Computed values

With DFT-r2SCAN, we obtain for a Ge-on-In substitution (GeIn) (site 4 of 4) in CdIn4P4S (#160) (substitution level 1/16) (remark: doubtful: the moment doesn't fit the electron count, so bands are partly filled on this k-mesh) a total spin moment per cell of 0.691 μ_B and a largest local magnetic moment (spin contribution) of 0.098 μ_B.
Calculations on a K-on-Ba substitution (KBa) in BaO6PbSn2 (#25) (substitution level 1/4) with DFT-r2SCAN (remark: doubtful) yield a total spin moment per cell of 0.018 μ_B and a largest local magnetic moment (spin contribution) of 0.031 μ_B.
Calculations on a Cu-on-Cd substitution (CuCd) (next to 4 Se) in Cd4HgS3Se2 (#8) (substitution level 1/12) with mBEEF (remark: doubtful: the moment doesn't fit the electron count, so bands are partly filled on this k-mesh) yield a total spin moment per cell of 0.556 μ_B and a largest local magnetic moment (spin contribution) of 0.204 μ_B.
With DFT-r2SCAN, we obtain for an Al-on-Si substitution (AlSi) in Cs2H6Si (#225) (substitution level 1/8) a total spin moment per cell of 1 μ_B and a largest local magnetic moment (spin contribution) of 0.113 μ_B.